First-principles data

Crystal	Symmetry	Case	Method	Remark	Result
Cu2SnTe3	Cm	tin-site sodium (NaSn), 1 in 5	PBEsol	-	near-Fermi-level density of states (DOS, window half-width ≈ 0.4 eV) 0.347 states/eV per atom
ordered Ta0.5Nb0.5Pt7	P4/mmm	neutral platinum vacancy (VPt) (site 1 of 5), 32-atom cell, from the pure elements	PBEsol	-	energy of formation 0.89 eV
Mg2CoAl3	P6_3/mmc	neutral magnesium vacancy (VMg), 36-atom cell, from the pure elements	HSE06	doubtful: it includes the strain energy of another functional's geometry	energy of formation 1.81 eV
(0 0 1)-oriented LaCrF6 surface	Fm-3m	12.6 Å film	PBEsol	-	EA 4.25 eV
GaAl7P8	P-42m	Si substituting for Al (site 2 of 4), 1 in 14	PBEsol	-	ΔE_sub 1.48 eV
Sr2Pd4ZnSi3	P-4m2	-	revTPSS	doubtful: it includes the strain energy of another functional's geometry	formation energy from the elements -0.68 eV/atom
stannite Cu2HgGeTe4	-	-	r2SCAN	-	formation energy from the elements -0.15 eV/atom
purple plague (AuAl2)	-	-	BEEF-vdW	-	near-Fermi-level density of states (DOS, window half-width ≈ 0.4 eV) 0.288 states/eV per atom